Formula & Space group & System & Functional & Calculated band gap Eg [eV] & observed \\
\hline
WMo3N4 & P63mc & - & AM05 & 0.00 & - \\
Mg2LaTaO6 (magnesium lanthanum tantalum oxide) & No. 148 & +2% biaxial strain in the (0001) plane & revPBE & 4.14 & - \\
SnGe3Se2Te2 & Pm & - & PBE0@PBE & 1.45 & - \\
WSeTe & - & 2D sheet, +1% biaxial strain in its plane & WC & 1.38 & - \\
Mg4NSbBr2 & No. 119 & on the lattice of Mg4NSbCl2 & PBEsol & 0.19 & - \\
cubic perovskite BaSnO3 & - & - & GW (G₀W₀@PBE) & 1.31 & band gap 3.1 eV (perovskite) \\
SrAl2ZrO6 (strontium aluminum zirconium oxide) & No. 123 & on the lattice of BaAl2ZrO6 & HSE06@PBE & 3.58 & - \\
Y2InGaSe6 (yttrium indium gallium selenide) & No. 187 & at 4 GPa & HSE06 & 0.51 & - \\
RuCuAl intermetallic & No. 216 & +3% biaxial strain in the (111) plane & vdW-DF2 & 0.00 & - \\
ordered Ge0.125Si0.875 & No. 38 & +1% biaxial strain in the (100) plane & PBEsol & 0.30 & - \\
Ca2ScNbO6 (calcium scandium niobium oxide) & No. 25 & - & PBE+rVV10L & 2.44 & - \\
K2Ag2SiGeO6 & No. 5 & - & PBE & 1.31 & - \\
ordered Ge0.625Si0.375 & No. 156 & - & HSE06@PBE & 0.71 & - \\
HgZn2Sn intermetallic & No. 216 & at 1 GPa & WC & 0.00 & - \\
HYO2 & Pnma & - & PBEsol & 4.87 & - \\
ordered Ge1.5Sn1.5N4 & No. 146 & - & HSE06@PBE & 1.44 & - \\